Calculated properties

1. orthorhombic ordered TiZrSi₀.₅Ge₀.₅ [Amm2, No. 38], (1+1) SL: PBEsol ρ_calc 5.963 g/cm³, mean nearest-neighbour (NN) spacing 2.632 Å, lattice constant a 5.571 Å, length of lattice vector b 3.808 Å, lattice parameter c 9.948 Å, average distance from Ge to its 9 nearest neighbors 2.754 Å
2. NbW2CrAsP [Pm], 2 + 2 superlattice: PBE ρ_calc 11.17 g/cm³, mean nearest-neighbour (NN) spacing 2.545 Å, lattice constant a 6.445 Å, length of lattice vector b 3.220 Å, lattice parameter c 8.862 Å, cell angle beta (conventional cell) 90.24 deg
3. Nb2NO [R-3m]: PBEsol ρ_calc 8.197 g/cm³, mean nearest-neighbour (NN) spacing 2.180 Å, lattice constant a 3.231 Å, lattice parameter c 14.51 Å, average distance from N to its 6 nearest neighbors 2.132 Å
4. monoclinic AlGaNP [Pm, No. 6], (1+1) SL: PBE ρ_calc 3.749 g/cm³, mean nearest-neighbour (NN) spacing 2.061 Å, lattice constant a 5.860 Å, length of lattice vector b 3.517 Å, lattice parameter c 6.091 Å, cell angle beta (conventional cell) 90.16 deg
5. Fe2Pt4CuNi [P4/mmm], 1 + 1 superlattice: PBE (remark: not the ground state) ρ_calc 15.15 g/cm³, mean nearest-neighbour (NN) spacing 2.665 Å, lattice constant a 5.523 Å, lattice parameter c 3.644 Å, average distance from Ni to its 12 nearest neighbors 2.693 Å, average distance from Cu to its 12 nearest neighbors 2.709 Å
6. tetragonal ordered ZrGe₀.₅Si₀.₅O₄ [I-4, No. 82]: r²SCAN ρ_calc 5.583 g/cm³, mean nearest-neighbour (NN) spacing 1.785 Å, lattice constant a 4.812 Å, lattice parameter c 10.56 Å, average distance from Zr to its 8 nearest neighbors 2.212 Å
7. SnGeTe2 [R3m], 4 + 4 superlattice: PBEsol ρ_calc 6.484 g/cm³, mean nearest-neighbour (NN) spacing 2.957 Å, lattice constant a 4.295 Å, lattice parameter c 85.91 Å, average distance from Ge to its 6 nearest neighbors 2.994 Å, average distance from Sn to its 6 nearest neighbors 3.132 Å
8. monoclinic ordered Sn₀.₅Ge₀.₅Se₀.₅Te₀.₂₅S₀.₂₅ [Pm, No. 6], (1+1) SL: r²SCAN+rVV10 ρ_calc 5.595 g/cm³, mean nearest-neighbour (NN) spacing 2.632 Å, lattice constant a 4.590 Å, length of lattice vector b 3.992 Å, lattice parameter c 11.34 Å, cell angle beta (conventional cell) 90.32 deg
9. V3Mn3Pb2 [P-6m2]: PBEsol ρ_calc 10.24 g/cm³, mean nearest-neighbour (NN) spacing 2.520 Å, lattice constant a 5.680 Å, lattice parameter c 4.250 Å, average distance from Pb to its 12 nearest neighbors 2.846 Å
10. tetragonal ordered CdTe₀.₅Se₀.₅ [P4/nmm, No. 129], (2+2) SL: PBE ρ_calc 6.796 g/cm³, mean nearest-neighbour (NN) spacing 2.858 Å, lattice constant a 4.195 Å, lattice parameter c 11.98 Å, average distance from Te to its 6 nearest neighbors 3.035 Å, average distance from Se to its 6 nearest neighbors 2.920 Å
11. tetragonal NaAgCl₂ [P4/nmm, No. 129], (2+2) SL: r²SCAN ρ_calc 3.896 g/cm³, mean nearest-neighbour (NN) spacing 2.774 Å, lattice constant a 3.929 Å, lattice parameter c 11.14 Å, average distance from Ag to its 6 nearest neighbors 2.777 Å, average distance from Na to its 6 nearest neighbors 2.785 Å
12. orthorhombic Al₂Ga₂P₃N [Amm2, No. 38], (1+1) SL: LDA ρ_calc 3.607 g/cm³, mean nearest-neighbour (NN) spacing 2.125 Å, lattice constant a 3.672 Å, length of lattice vector b 7.368 Å, lattice parameter c 10.22 Å, avg. NN distance (Ga) 2.212 Å
13. HfZr2MoC2N2 [Cm], 1 + 1 superlattice: r²SCAN ρ_calc 8.545 g/cm³, mean nearest-neighbour (NN) spacing 2.241 Å, lattice constant a 12.47 Å, length of lattice vector b 3.191 Å, lattice parameter c 5.542 Å, cell angle beta (conventional cell) 116.2 deg
14. cubic TiWAl₄ [F-43m, No. 216]: PBE ρ_calc 6.139 g/cm³, mean nearest-neighbour (NN) spacing 2.676 Å, lattice constant a 7.163 Å, average distance from Al to its 6 nearest neighbors 2.532 Å
15. Co4AgAuZn2 [P21/m], 2 + 2 superlattice: LDA ρ_calc 11.31 g/cm³, mean nearest-neighbour (NN) spacing 2.492 Å, lattice constant a 4.416 Å, length of lattice vector b 2.642 Å, lattice parameter c 16.92 Å, cell angle beta (conventional cell) 93.26 deg
16. tetragonal NiAgCu₂Al₂ [P4mm, No. 99], (1+1) SL: PBE ρ_calc 7.121 g/cm³, mean nearest-neighbour (NN) spacing 2.552 Å, lattice constant a 3.037 Å, lattice parameter c 8.791 Å, average distance from Ag to its 14 nearest neighbors 2.884 Å, average distance from Ni to its 14 nearest neighbors 2.686 Å
17. orthorhombic MnFe₂Ni [Pmmm, No. 47]: PBE ρ_calc 7.910 g/cm³, mean nearest-neighbour (NN) spacing 2.475 Å, lattice constant a 2.881 Å, length of lattice vector b 4.026 Å, lattice parameter c 4.078 Å, average distance from Ni to its 8 nearest neighbors 2.486 Å
18. trigonal ordered Mo₀.₅W₀.₅SiC₂ [P3m1, No. 156], (1+1) SL: PBEsol ρ_calc 6.914 g/cm³, mean nearest-neighbour (NN) spacing 1.927 Å, lattice constant a 3.090 Å, lattice parameter c 11.15 Å, average distance from W to its 4 nearest neighbors 2.045 Å, average distance from Mo to its 4 nearest neighbors 2.042 Å
19. monoclinic Cd₃SSeTe [Cm, No. 8]: PBE ρ_calc 5.231 g/cm³, mean nearest-neighbour (NN) spacing 2.642 Å, lattice constant a 14.66 Å, length of lattice vector b 4.421 Å, lattice parameter c 6.231 Å, cell angle beta (conventional cell) 115.1 deg
20. HfVO4 [P-421m], 2 + 2 superlattice: r²SCAN ρ_calc 7.341 g/cm³, mean nearest-neighbour (NN) spacing 1.947 Å, lattice constant a 4.665 Å, lattice parameter c 6.098 Å, average distance from V to its 6 nearest neighbors 1.941 Å, average distance from Hf to its 6 nearest neighbors 2.066 Å
21. SnMoNi6 [P21/m], 2 + 2 superlattice: PBEsol ρ_calc 9.872 g/cm³, mean nearest-neighbour (NN) spacing 2.484 Å, lattice constant a 4.449 Å, length of lattice vector b 4.183 Å, lattice parameter c 10.25 Å, cell angle beta (conventional cell) 90.33 deg
22. tetragonal FeCo₂Mn [P4/mmm, No. 123]: PBEsol (remark: doubtful) ρ_calc 9.069 g/cm³, mean nearest-neighbour (NN) spacing 2.446 Å, lattice constant a 3.500 Å, lattice parameter c 3.418 Å, average distance from Mn to its 12 nearest neighbors 2.456 Å
23. orthorhombic ordered TaTiSi₁.₅Ge₀.₅ [Pmmm, No. 47], (1+1) SL: PBEsol ρ_calc 8.440 g/cm³, mean nearest-neighbour (NN) spacing 2.575 Å, lattice constant a 3.556 Å, length of lattice vector b 4.526 Å, lattice parameter c 7.513 Å, average distance from Ti to its 12 nearest neighbors 2.802 Å
24. Ca3La3Pb2 [R-3m], 1 + 1 superlattice: PBEsol ρ_calc 6.298 g/cm³, mean nearest-neighbour (NN) spacing 3.490 Å, lattice constant a 6.980 Å, lattice parameter c 17.83 Å, average distance from Ca to its 12 nearest neighbors 3.540 Å, average distance from La to its 12 nearest neighbors 3.540 Å